Simulation summary

## MgSc2Zn (P4/mmm), (110) surface, 9.4 Å film
r2SCAN results
density of states within about 0.2 eV of the Fermi level: 1.245 states/eV per atom

## SrAu2AgZn2 (P-3m1, No. 164)
HSE12s results
density of states within about 0.2 eV of the Fermi level: 0.362 states/eV per atom

## RhAl3 (P63/mmc, No. 194), (0001) surface plane, 7.7 Å thin film
r2SCAN results
density of states within about 0.2 eV of the Fermi level: 0.560 states/eV per atom

## Fe5PtPdNi3 (P4mm, No. 99), (110) surface plane, 5.5 Å thin film
HSE06 results
density of states within about 0.2 eV of the Fermi level: 0.270 states/eV per atom
largest spin moment on one atom: 3.538 μB

## Sc2AsSb (P4/mmm)
r2SCAN results
density of states within about 0.2 eV of the Fermi level: 0.110 states/eV per atom

## Ca2Pd4InSn (P-3m1, No. 164), (10-10) surface plane, 7.9 Å thin film
AM05 results
remark: doubtful
density of states within about 0.2 eV of the Fermi level: 0.480 states/eV per atom

## V2CS (R-3m, No. 166), (11-20) surface plane, 7.6 Å thin film
PBEsol results
density of states within about 0.2 eV of the Fermi level: 0.904 states/eV per atom

## Ti2ZnN (P63/mmc, No. 194), (10-10) surface plane, 10.3 Å thin film
HSE06 results
density of states within about 0.2 eV of the Fermi level: 0.386 states/eV per atom